Calculated properties

Ru [P63/mmc, no. 194], ordered alloy with Nb substituting for 1 of 16 Ru atoms, charge-neutral Ru15Nb cell with P-6m2 symmetry; RPBE; mean lattice constant a (of the host's cell) 2.747 Å; mean lattice constant c (of the host's cell) 4.347 Å
Mo [Im-3m, no. 229], ordered alloy with Au substituting for 1 of 16 Mo atoms, Mo15Au cell in Pm-3m, no net charge; PBEsol; mean lattice constant a (of the host's cell) 3.138 Å